Within DFT-HSE06, orthorhombic Al2BiSbO8 [Immm, #71] is found to have an average bond length from Sb to its 6 closest atoms of 1.980 Å.
Within DFT-HSE06, trigonal SrCa2F6 [P-31m, #162] (+0.8% (0001) biaxial strain) is found to have an atomic volume of 17.1 Å³ per atom.
Within DFT-r2SCAN, tetragonal TaTi4C5 [I4/m, #87] is found to have an e-ph resistivity at room temperature (I ∥ ab) of 13.81 μΩ cm, an e-ph resistivity at room temperature (I ∥ c) of 14.24 μΩ cm, a λ of 0.344 and a 300 K electron mean free path of 10.81 nm.
Within CHGNet 0.3.0 (machine-learned potential), monoclinic ordered Ta0.5Nb0.5PtPd4 [C2/m, #12] (uniaxially strained by +1.5% along [100]) is found to have an atomic volume of 15.7 Å³ per atom.
Within MACE-MPA-0 (machine-learned potential), V3TiC4 [Cmmm] is found to have a bulk modulus B_0 of 326 GPa.
Within r2SCAN+SOC, rhombohedral Lu3S2 [R-3m, #166] is found to have an electronic DOS in a window of about ±0.2 eV centered on the Fermi energy of 0.673 states/eV per atom.
Within r2SCAN+D3(BJ), monoclinic Li2CdSiSe2STe [Cm, #8] is found to have a calculated E_g of 2.04 eV.
tetragonal SrCu2O4 [I41/a, #88] was studied in DFT-PBEsol, where its atomic volume equals 11.9 Å³ per atom.
Within r2SCAN+D3(BJ), trigonal ordered W0.75Mo0.25S0.75Se1.25 [P3m1, #156] (-1% (0001) biaxial strain) is found to have a total energy per atom referenced to zero strain of 3.259 meV/atom and a half-trace of the in-plane stress tensor (compression negative) of -2.721 GPa.
Within rev-vdW-DF2, monoclinic Cd2CuInSe4 [Cm, #8] is found to have an ω_max(Γ) of the simulation cell of 196.7 cm^-1.
cubic Ta3As [Pm-3n, #223] was studied in DFT-r2SCAN (remark: doubtful), where its wavenumber of the lowest-lying optical phonon at the Brillouin zone centre (negative if imaginary) equals 82.84 cm^-1.
Within PET-OMat-S (machine-learned potential), MgZn5O6 [P-3m1] (at 3 GPa) is found to have an atomic volume of 9.9 Å³ per atom.